Calculated properties

Compound  Space group  Theory  Result
MnTiSe3  P21/m  r2SCAN+rVV10  layer thickness d (between outermost atomic centres) 6.31 Å; monolayer strain on release from the crystal 0.0 %; stacking period per layer in the parent crystal 9.22 Å; nearest atom-pair distance across the interlayer gap 3.63 Å
monoclinic LiTf  #14  r2SCAN+rVV10  layer thickness d (between outermost atomic centres) 8.79 Å; stacking period per layer in the parent crystal 9.79 Å; nearest atom-pair distance across the interlayer gap 2.77 Å
monoclinic C₁₆H₆CoN₁₀  #14  r2SCAN+rVV10  layer thickness d (between outermost atomic centres) 8.17 Å; stacking period per layer in the parent crystal 6.66 Å; nearest atom-pair distance across the interlayer gap 2.46 Å
TlCl3  C2/m  r2SCAN+rVV10  layer thickness d (between outermost atomic centres) 2.98 Å; monolayer strain on release from the crystal 0.0 %; stacking period per layer in the parent crystal 5.92 Å; nearest atom-pair distance across the interlayer gap 3.63 Å
orthorhombic SnGeS₂  #26  r2SCAN+rVV10  layer thickness d (between outermost atomic centres) 2.78 Å; stacking period per layer in the parent crystal 5.40 Å; nearest atom-pair distance across the interlayer gap 3.26 Å
CrS6F2  C2/m  r2SCAN+rVV10  layer thickness d (between outermost atomic centres) 3.34 Å; stacking period per layer in the parent crystal 5.27 Å; nearest atom-pair distance across the interlayer gap 2.93 Å
NiCo2O6  C2/m  r2SCAN+U+rVV10  layer thickness d (between outermost atomic centres) 1.88 Å; monolayer strain on release from the crystal -0.2 %; stacking period per layer in the parent crystal 4.37 Å; nearest atom-pair distance across the interlayer gap 2.97 Å
tetragonal BaRuB  #129  r2SCAN+rVV10  layer thickness d (between outermost atomic centres) 5.14 Å; monolayer strain on release from the crystal -0.5 %; stacking period per layer in the parent crystal 9.24 Å; nearest atom-pair distance across the interlayer gap 4.99 Å
AuAlTe2  Ibam  r2SCAN+rVV10  layer thickness d (between outermost atomic centres) 3.13 Å; stacking period per layer in the parent crystal 4.96 Å; nearest atom-pair distance across the interlayer gap 3.75 Å
MoO2F2  Cmcm  r2SCAN+rVV10  layer thickness d (between outermost atomic centres) 3.54 Å; stacking period per layer in the parent crystal 4.09 Å; nearest atom-pair distance across the interlayer gap 2.80 Å
GaSiAsSe  P3m1  r2SCAN+rVV10  layer thickness d (between outermost atomic centres) 4.61 Å; monolayer strain on release from the crystal -0.2 %; stacking period per layer in the parent crystal 7.94 Å; nearest atom-pair distance across the interlayer gap 3.97 Å
Mn2Ga2Se5  P-3m1  r2SCAN+rVV10  layer thickness d (between outermost atomic centres) 12.73 Å; monolayer strain on release from the crystal 0.0 %; stacking period per layer in the parent crystal 15.99 Å; nearest atom-pair distance across the interlayer gap 3.95 Å
Zn2(TeO3)Cl2  Pccn  r2SCAN+rVV10  layer thickness d (between outermost atomic centres) 6.15 Å; stacking period per layer in the parent crystal 7.68 Å; nearest atom-pair distance across the interlayer gap 3.12 Å
FeNbTe3  P21/m  r2SCAN+rVV10  layer thickness d (between outermost atomic centres) 4.58 Å; stacking period per layer in the parent crystal 6.93 Å; nearest atom-pair distance across the interlayer gap 3.79 Å
Y2O2IBr  P4mm  r2SCAN+rVV10  layer thickness d (between outermost atomic centres) 5.77 Å; monolayer strain on release from the crystal -0.2 %; stacking period per layer in the parent crystal 8.73 Å; nearest atom-pair distance across the interlayer gap 4.06 Å
Ba2PdCu  R3m  r2SCAN+rVV10  layer thickness d (between outermost atomic centres) 4.01 Å; monolayer strain on release from the crystal 0.0 %; stacking period per layer in the parent crystal 8.29 Å; nearest atom-pair distance across the interlayer gap 4.97 Å
rhombohedral BaSrCuGa  #160  r2SCAN+rVV10  layer thickness d (between outermost atomic centres) 3.96 Å; monolayer strain on release from the crystal 1.6 %; stacking period per layer in the parent crystal 8.28 Å; nearest atom-pair distance across the interlayer gap 4.81 Å
BaCaRhGa  R3m  r2SCAN+rVV10  layer thickness d (between outermost atomic centres) 3.92 Å; monolayer strain on release from the crystal 1.1 %; stacking period per layer in the parent crystal 8.01 Å; nearest atom-pair distance across the interlayer gap 4.63 Å
monoclinic titanous chloride  #15  r2SCAN+U+rVV10  layer thickness d (between outermost atomic centres) 2.83 Å; stacking period per layer in the parent crystal 5.82 Å; nearest atom-pair distance across the interlayer gap 3.63 Å
rhombohedral Sn₂Te₃  #166  r2SCAN+rVV10  layer thickness d (between outermost atomic centres) 7.32 Å; monolayer strain on release from the crystal -1.2 %; stacking period per layer in the parent crystal 10.15 Å; nearest atom-pair distance across the interlayer gap 3.83 Å
NiCrTe4  P2/m  r2SCAN+rVV10  layer thickness d (between outermost atomic centres) 3.18 Å; stacking period per layer in the parent crystal 5.65 Å; nearest atom-pair distance across the interlayer gap 3.47 Å
monoclinic RhGeS₃  #11  r2SCAN+rVV10  layer thickness d (between outermost atomic centres) 5.66 Å; stacking period per layer in the parent crystal 8.62 Å; nearest atom-pair distance across the interlayer gap 3.63 Å
orthorhombic AuGaTe₂  #72  r2SCAN+rVV10  layer thickness d (between outermost atomic centres) 3.03 Å; stacking period per layer in the parent crystal 4.80 Å; nearest atom-pair distance across the interlayer gap 3.63 Å
triclinic YPSe₃S  #2  r2SCAN+rVV10  layer thickness d (between outermost atomic centres) 5.53 Å; stacking period per layer in the parent crystal 7.13 Å; nearest atom-pair distance across the interlayer gap 3.65 Å
rhombohedral Pb₂SeI₂  #166  r2SCAN+rVV10  layer thickness d (between outermost atomic centres) 7.35 Å; monolayer strain on release from the crystal 0.0 %; stacking period per layer in the parent crystal 10.66 Å; nearest atom-pair distance across the interlayer gap 4.19 Å
monoclinic NbPt₂Se₃  #11  r2SCAN+rVV10  layer thickness d (between outermost atomic centres) 4.55 Å; stacking period per layer in the parent crystal 6.93 Å; nearest atom-pair distance across the interlayer gap 3.27 Å
Fe2TeSe  P4mm  r2SCAN+rVV10  layer thickness d (between outermost atomic centres) 3.43 Å; monolayer strain on release from the crystal 0.0 %; stacking period per layer in the parent crystal 6.10 Å; nearest atom-pair distance across the interlayer gap 3.82 Å
trigonal HfSeS  #156  r2SCAN+rVV10  layer thickness d (between outermost atomic centres) 2.99 Å; monolayer strain on release from the crystal 0.0 %; stacking period per layer in the parent crystal 6.05 Å; nearest atom-pair distance across the interlayer gap 3.73 Å
Mg2CdCl6  C2/m  r2SCAN+rVV10  layer thickness d (between outermost atomic centres) 2.86 Å; monolayer strain on release from the crystal 0.0 %; stacking period per layer in the parent crystal 5.85 Å; nearest atom-pair distance across the interlayer gap 3.58 Å
monoclinic FePdTe₄  #10  r2SCAN+rVV10  layer thickness d (between outermost atomic centres) 2.95 Å; stacking period per layer in the parent crystal 5.40 Å; nearest atom-pair distance across the interlayer gap 3.40 Å
orthorhombic Pd₂AuF₁₁  #72  r2SCAN+rVV10  layer thickness d (between outermost atomic centres) 4.29 Å; stacking period per layer in the parent crystal 5.21 Å; nearest atom-pair distance across the interlayer gap 2.55 Å
orthorhombic NiV₂S₅  #63  r2SCAN+rVV10  layer thickness d (between outermost atomic centres) 4.04 Å; monolayer strain on release from the crystal -0.2 %; stacking period per layer in the parent crystal 6.02 Å; nearest atom-pair distance across the interlayer gap 3.48 Å